First-principles data

Hf$_2$Pt$_3$S$_7$Se$_3$, neutral selenium vacancy ($\mathrm{V_{Se}}$) (site 1 of 3) in a sheet, 30-site supercell, all Δμ = 0 relative to the elemental phases by HSE06 hybrid DFT (remark: doubtful: it includes the strain energy of another functional's geometry) → formation energy E$_f$ 2.90 eV
monoclinic Ge$_2$OF$_4$ (space group Cc), neutral fluorine vacancy ($\mathrm{V_{F}}$) (site 4 of 4), 28-site supercell, all Δμ = 0 relative to the elemental phases by rVV10 → formation energy E$_f$ 3.90 eV
orthorhombic SnSi$_{11}$ (space group C222), neutral lithium at an interstitial site ($\mathrm{Li_{i}}$), in the silicon-rich limit, using a cell of 48 atoms by HSE06 hybrid DFT (remark: doubtful: it includes the strain energy of another functional's geometry) → formation energy E$_f$ 0.37 eV
trigonal LaYCN$_2$O$_2$ (space group P3m1), neutral lanthanum vacancy ($\mathrm{V_{La}}$), 28-site supercell, all Δμ = 0 relative to the elemental phases by r2SCAN meta-GGA → formation energy E$_f$ 12.89 eV
tetragonal CeNi$_2$Si$_2$ (space group I4/mmm), neutral cerium-on-nickel antisite ($\mathrm{Ce_{Ni}}$), 25-site supercell, all Δμ = 0 relative to the elemental phases by HSE06 hybrid DFT (remark: doubtful: it includes the strain energy of another functional's geometry) → formation energy E$_f$ 3.00 eV
orthorhombic ZrGeSiN4 (space group No. 24), neutral Li interstitial (Li_i), 28-atom cell, chemical potentials of the pure elements by GGA-PBEsol → formation energy E$_f$ 1.77 eV
tetragonal AuCu$_2$SiS$_4$ (space group I$\bar{4}$2m), neutral silicon-on-sulfur antisite ($\mathrm{Si_{S}}$), 32-site supercell, all Δμ = 0 relative to the elemental phases by PET-OMat-S (machine-learned potential) → formation energy E$_f$ 1.74 eV
tetragonal HfZrTi$_3$N$_5$ (space group I4mm), neutral titanium-on-hafnium antisite ($\mathrm{Ti_{Hf}}$), 50-site supercell, all Δμ = 0 relative to the elemental phases by HSE06 hybrid DFT (remark: doubtful: it includes the strain energy of another functional's geometry) → formation energy E$_f$ -0.03 eV
hexagonal NbMoN$_2$ (space group P$\bar{6}$m2), neutral nitrogen vacancy ($\mathrm{V_{N}}$), 36-site supercell, all Δμ = 0 relative to the elemental phases by GGA-PBEsol → formation energy E$_f$ 2.09 eV
tetragonal MgHgTe$_2$ (space group P$\bar{4}$m2), neutral mercury vacancy ($\mathrm{V_{Hg}}$), 32-site supercell, all Δμ = 0 relative to the elemental phases by PBEsol+D3 (remark: doubtful) → formation energy E$_f$ 1.71 eV
TiPbO4 (space group I41md), neutral Ti vacancy, 24-atom cell, from the pure elements by HSE06 hybrid DFT (remark: doubtful: it includes the strain energy of another functional's geometry) → formation energy E$_f$ 16.88 eV
trigonal AcScTeO$_6$ (space group P312), neutral lithium at an interstitial site ($\mathrm{Li_{i}}$), 27-site supercell, all Δμ = 0 relative to the elemental phases by GGA-PBEsol → formation energy E$_f$ -0.92 eV
tetragonal BaAg$_2$Al$_2$ (space group P4/nmm), neutral oxygen at an interstitial site ($\mathrm{O_{i}}$), 30-site supercell, all Δμ = 0 relative to the elemental phases by HSE06 hybrid DFT (remark: doubtful: it includes the strain energy of another functional's geometry) → formation energy E$_f$ -4.00 eV
tetragonal La$_2$Ir$_3$PdSi$_4$ (space group P$\bar{4}$m2), neutral silicon vacancy ($\mathrm{V_{Si}}$) (site 1 of 3), 30-site supercell, all Δμ = 0 relative to the elemental phases by r2SCAN meta-GGA → formation energy E$_f$ 2.51 eV
tetragonal Cd$_4$OF$_6$ (space group P4$_2$/nmc), neutral interstitial cadmium ($\mathrm{Cd_{i}}$), 44-site supercell, all Δμ = 0 relative to the elemental phases by r2SCAN meta-GGA → formation energy E$_f$ 2.16 eV
rhombohedral InAl$_6$Sb$_7$ (space group R3m), neutral antimony vacancy ($\mathrm{V_{Sb}}$) (site 6 of 7), 42-site supercell, all Δμ = 0 relative to the elemental phases by DFT-LDA (remark: doubtful: it includes the strain energy of another functional's geometry) → formation energy E$_f$ 3.52 eV
IrPt2S6 (space group C2/m), neutral Pt vacancy, 27-atom cell, from the pure elements by r²SCAN+D3(BJ) → formation energy E$_f$ 3.43 eV
monoclinic Pb$_4$SSe$_2$Te (space group P2/m), neutral selenium-on-sulfur antisite ($\mathrm{Se_{S}}$), 32-site supercell, all Δμ = 0 relative to the elemental phases by r2SCAN meta-GGA → formation energy E$_f$ -0.10 eV
La2RuZn3 (space group R-3m), neutral La-on-Ru antisite, 24-atom cell, from the pure elements by PET-OMAD-S (machine-learned potential) → formation energy E$_f$ 0.89 eV
rhombohedral TiNbC (space group R$\bar{3}$m), neutral titanium-on-niobium antisite ($\mathrm{Ti_{Nb}}$), 24-site supercell, all Δμ = 0 relative to the elemental phases by r2SCAN meta-GGA → formation energy E$_f$ -0.25 eV
tetragonal Ca$_2$CoIn$_8$ (space group P4/mmm), neutral interstitial indium ($\mathrm{In_{i}}$), 33-site supercell, all Δμ = 0 relative to the elemental phases by BEEF-vdW (remark: doubtful: it includes the strain energy of another functional's geometry) → formation energy E$_f$ 2.03 eV
trigonal In$_2$Ga$_2$PSb$_3$ (space group P3m1), neutral gallium vacancy ($\mathrm{V_{Ga}}$) (next to 1 P and 3 Sb), 32-site supercell, all Δμ = 0 relative to the elemental phases by r²SCAN+rVV10 (remark: doubtful) → formation energy E$_f$ 2.55 eV
cubic Zr$_4$Ru$_7$Si$_6$ (space group Im$\bar{3}$m), neutral silicon-on-ruthenium antisite ($\mathrm{Si_{Ru}}$) (12-fold site), 34-site supercell, all Δμ = 0 relative to the elemental phases by r2SCAN meta-GGA → formation energy E$_f$ -0.57 eV
triclinic In$_4$Ga$_3$As$_7$ (space group P1), neutral indium vacancy ($\mathrm{V_{In}}$) (site 3 of 4), 28-site supercell, all Δμ = 0 relative to the elemental phases by r2SCAN meta-GGA → formation energy E$_f$ 3.64 eV
tetragonal ScPd$_{14}$Au (space group P4/mmm), neutral palladium vacancy ($\mathrm{V_{Pd}}$) (site 3 of 5), 32-site supercell, all Δμ = 0 relative to the elemental phases by HSE06 hybrid DFT (remark: doubtful: it includes the strain energy of another functional's geometry) → formation energy E$_f$ 1.54 eV
Si6CGe5 (space group C222), neutral Ge interstitial, 24-atom cell, from the pure elements by DFT-LDA (remark: doubtful: it includes the strain energy of another functional's geometry) → formation energy E$_f$ 2.40 eV
tetragonal Ba$_2$MgAu$_4$Zn$_3$ (space group P$\bar{4}$m2), neutral barium vacancy ($\mathrm{V_{Ba}}$), 30-site supercell, all Δμ = 0 relative to the elemental phases by r2SCAN meta-GGA → formation energy E$_f$ 3.00 eV
cubic Pd$_5$Cu$_5$B$_2$ (space group F$\bar{4}$3m), neutral oxygen at an interstitial site ($\mathrm{O_{i}}$), 24-site supercell, all Δμ = 0 relative to the elemental phases by HSE06 hybrid DFT (remark: doubtful: it includes the strain energy of another functional's geometry) → formation energy E$_f$ 0.83 eV
monoclinic K$_2$Cr$_2$O$_7$ (potassium dichromate) (space group C2/c), neutral chromium vacancy ($\mathrm{V_{Cr}}$), 44-site supercell, all Δμ = 0 relative to the elemental phases by TM (remark: doubtful: it includes the strain energy of another functional's geometry) → formation energy E$_f$ 13.35 eV
monoclinic Zr$_3$Pd$_4$Ge$_2$Si$_2$ (space group C2/m), neutral zirconium vacancy ($\mathrm{V_{Zr}}$) (6-fold site), 33-site supercell, all Δμ = 0 relative to the elemental phases by MACE-MPA-0 (machine-learned potential) → formation energy E$_f$ 2.72 eV
rhombohedral CaAuAl$_4$Ge$_2$ (space group R$\bar{3}$m), neutral carbon at an interstitial site ($\mathrm{C_{i}}$), 32-site supercell, all Δμ = 0 relative to the elemental phases by r²SCAN+SOC → formation energy E$_f$ 3.02 eV
Hf2SSe3 (space group P3m1), neutral Se vacancy (site 2 of 3), 24-atom cell, from the pure elements by rev-vdW-DF2 → formation energy E$_f$ 3.72 eV